Simulation summary

r²SCAN with the RPA's correction gives a neutral vacancy on the Nb sublattice (V_Nb) in β-Nb2C an energy of a vacancy of the least electronegative element with the RPA's correction of 5.20 eV.